First-principles data

Crystal  Method  Remark  0 K thermochemical threshold energy [eV]
gas-phase dissociative electron attachment e⁻ + Al(iPr)Cl → Al(iPr) + Cl⁻  CCSD(T)//ωB97X-D3(BJ)  not checked against measurements  0.10
gas-phase reaction e + WOCl → WCl + O⁺ + 2e  PBE0-D3(BJ)//ωB97X-D3(BJ)  not checked against measurements  21.17
gas-phase reaction e + IrBr(CO) → Ir(CO) + Br⁺ + 2e  CCSD(T)//ωB97X-D3(BJ)  not checked against measurements  14.43
the gas-phase ion-pair formation e⁻ + WF2Cl2 → WFCl2⁺ + F⁻ + e⁻  PBE0-D3(BJ)//ωB97X-D3(BJ)  not checked against measurements; a ground state's spin is unsure  9.98
gas-phase dissociative ionization e⁻ + TeH(tBu) → TeH + tBu⁺ + 2 e⁻  ωB97M-V//ωB97X-D3(BJ)  not checked against measurements  8.56
electron-attachment-induced fragmentation of vapor-phase InOF into InO⁻ and neutral F  B2GP-PLYP-D3(BJ)//ωB97X-D3(BJ)  not checked against measurements  1.65
gas-phase dissociative ionization e⁻ + Si(CH2SiMe3)F3 → SiF3⁺ + CH2SiMe3 + 2 e⁻  r2SCAN-D4//ωB97X-D3(BJ)  not checked against measurements  13.36
the gas-phase dissociative electron attachment e⁻ + SO2(OH) → SO(OH)⁻ + O  PBE0-D3(BJ)//ωB97X-D3(BJ)  not checked against measurements  2.90
the gas-phase dissociative electron attachment e⁻ + Ir(O)H2 → IrH2⁻ + O  CCSD(T)//ωB97X-D3(BJ)  not checked against measurements; some of this molecule's thresholds have a large triples correction; a ground state's spin is unsure  3.44
the gas-phase dissociative electron attachment e⁻ + Ir(OAc)2 → Ir(OAc) + OAc⁻  r2SCAN-D4//ωB97X-D3(BJ)  not checked against measurements; a ground state's spin is unsure  2.06
e + SnCl<sub>2</sub>(OH) → OH + SnCl<sub>2</sub>+ + 2e (dissociative ionization, gas phase)  r2SCAN-D4//ωB97X-D3(BJ)  not checked against measurements  11.76
electron-attachment-induced fragmentation of vapor-phase CoOBr<sub>2</sub> into CoBr<sub>2</sub>⁻ and neutral O  ωB97M-V//ωB97X-D3(BJ)  not checked against measurements; unsure, as CCSD(T) disagrees  -1.30